Simulation summary

Formula; Symmetry; Method; F RMS displacement per axis at 298 K [Å]
C4H14F2N2O10P2U2; P-1; r2SCAN+rVV10; 0.144